CaGa (space group Pnma) by DFT-r2SCAN => V/N 26 Å³/atom
LaMn2AuTe2O12 (space group P-1) by r2SCAN+U => V/N 13 Å³/atom
Pb(CO3)2 (space group R-3) by DFT-r2SCAN => net magnetic moment μ 0.0 Bohr magnetons per atom
BaPbO2 (space group P3121) by DFT-r2SCAN => formation enthalpy -2.0 eV per atom
(103) Pd3Pb3Bi4 surface (space group P4/m) by DFT-r2SCAN => γ_surf 0.5 J/m²
ZnBeSe2 (space group P-4m2) by r2SCAN+rVV10 => V/N 20 Å³/atom
Ir3Ge7 (space group Im-3m) by DFT-r2SCAN => formation enthalpy -0.2 eV per atom
Ca3AgCdAs2Te2 (space group R3m) by DFT-r2SCAN => V/N 27 Å³/atom
(001) Nb11VSi11B surface (space group Imm2) by DFT-r2SCAN => γ_surf 1.8 J/m²
In2GaAlP4 (space group Pc) by r2SCAN+rVV10 => V/N 23 Å³/atom
K3Sr16Sm5As2S22 (space group Immm) by r2SCAN+rVV10 (remark: 4f moments left out) => net magnetic moment μ 0.0 Bohr magnetons per atom
(001) ScIn(NH2)S2Cl surface (space group P21/m) by r2SCAN+rVV10 => IE (semilocal DFT) 6.50 eV, electron affinity at the semilocal level 4.62 eV
monoclinic Nb12WO33 by DFT-HSE06 => calculated VBM–CBM gap 3.4 eV
Al2CCl2 (space group R-3m) by r2SCAN+rVV10 => V/N 17 Å³/atom
B1 MgS, Cu in an interstitial position by DFT-r2SCAN (remark: may include the filling of a band) => single-atom copper binding energy in the host -3.48 eV
CsNaSiAs2 (space group C2/m) by DFT-HSE06 => calculated VBM–CBM gap 1.6 eV